Compound	Functional	Remark	log10(kf/s⁻¹) at 200 °C, per site at unit coverages	log10(kf/s⁻¹) at 300 °C, per site at unit coverages	log10(kf/s⁻¹) at 400 °C, per site at unit coverages	lg(k_rev/s⁻¹) at 300 °C, site-normalised, unit coverages
reaction Mo(Cp)* + H* → Mo* + CpH* on Mo(111)	harmonic transition-state theory on rev-vdW-DF2	this method missed its lab check on barriers; only an estimate, as no saddle converged	-9.3	-5.5	-2.8	5.9
cyclo[C(CC)CHCHCCHCH]* + O* → cyclo[C(CC)CCHCCHCH]* + OH* on Ru(10-11)	harmonic transition-state theory on optB88-vdW//rev-vdW-DF2	the same calculation in rev-vdW-DF2 missed its lab check on barriers	-5.6	-2.3	0.0	3.5